Simulation summary

formula	space group	theory	remark	energy of mixing from LaInO3 and YInO3 in the Pnma structure [meV/atom]
La$_{3}$YIn$_{4}$O$_{12}$	Pm	DFT-LDA	doubtful: it includes the strain energy of another functional's geometry	6.179